## Nb₄Sn₃(101) in No. 139, 3.5 Å thick layer
HSE06 results
vacuum work function: 3.69 eV

## MnPdTe₄(010) in No. 12, 8.0 Å thick layer
HLE17 results
vacuum work function: 5.77 eV